Simulation summary

Task: estimate the r2SCAN+rVV10 result for the point defect Co_i in MgZnSe2 (P-4m2) (atomically ordered alloy).
Answer: QTAIM charge of the Co atom with the defect in the +2 charge state 0.78 e, QTAIM charge of the Co atom with the defect in the +1 charge state 0.46 e and QTAIM charge of the Co atom with the defect in the 0 charge state 0.18 e